Simulation summary

Compound & Space group & Case & experiment & Theory & Remark & Result \\
\hline
lithium bismuth iodide (Li3Bi5I12) & #146 & - & - & HSE06 & - & calculated energy gap 2.5 eV \\
AgPaTe3 & Cm & - & - & r2SCAN+rVV10 & the magnetic order is undecided & maximum on-site magnetic moment 0.35 Bohr magnetons; magnetisation μ_0M 0.00 T; absolute DOS spin polarization at E_F 0.0 %; magnetic energy difference ΔE = E_other − E_FM (lowest-energy other order) -1.2 meV per magnetic atom \\
lanthanum iridium arsenide (LaIrAs) & #109 & - & band gap = 0 eV (a metal, no gap) & r2SCAN+rVV10 & - & calculated energy gap 0.0 eV \\
aluminum sulfide (Al2S3) & #9 & - & - & HSE06+D3 & - & atomic volume 21 Å³ per atom \\
4H-SiC sample with 10^17 aluminum impurity atoms per cubic centimeter, grown at an anion share of 1 and a temperature of 2100 °C & - & - & - & r2SCAN & - & log₁₀ of the valence-band hole concentration in cm⁻³ 16.73; log10 of the compensating charge concentration in cm⁻³ 13.3; μ − μ_sat -2.37 eV \\
NV⁻ in diamond (ε = (−0.28, −0.28, +0.14)%) & - & - & - & ΔSCF r2SCAN with Berry-phase dipoles & - & Stark dipole moment along z 2.23 D \\
RhBO3 & R-3c & - & - & r2SCAN & - & atomic volume 9 Å³ per atom \\
Cu-Ga compound Cu7Ga & #225 & - & - & r2SCAN & - & formation energy per atom -0.1 eV atom⁻¹ \\
magnesium scandium aluminum oxide (MgScAlO4) & #10 & - & - & PBE & - & formation energy per atom -3.1 eV atom⁻¹ \\
AuCu3-type ThSn3 & #221 & - & - & PBE & - & formation energy per atom -0.4 eV atom⁻¹ \\
barium aluminum germanide (Ba3Al2Ge2) & #71 & - & - & r2SCAN & - & calculated density 4.51 g/cm3; energy relative to competing phases -25 meV per atom; cohesive energy 3.59 eV atom⁻¹; N(E_F) 0.37 per eV per atom \\
bismuth cobalt gallium oxide (Bi2Co2Ga2O9) & #55 & - & - & r2SCAN+U & - & calculated density 7.40 g/cm3; energy relative to competing phases 20 meV per atom \\
wurtzite InN & #186 & - & - & r2SCAN+rVV10 & - & magnetic moment 0.0 μ_B/atom \\
delafossite YCuO2 & R-3m & gap: HSE06, wavelength: 589, thickness: 500 & - & r2SCAN with independent particles and HSE06's gap, at long wavelengths & - & independent-particle refractive index in the long-wavelength limit 2.05; long-wavelength birefringence in the independent-particle approximation 0.142 \\
sodium zinc sulfide (Na2ZnS2) & #72 & - & - & r2SCAN & - & atomic volume 21 Å³ per atom \\
barium lanthanum carbide (BaLa2C6) & #69 & - & - & r2SCAN+rVV10 & - & calculated density 4.71 g/cm3; cohesive energy 6.57 eV atom⁻¹; N(E_F) 0.263 per eV per atom \\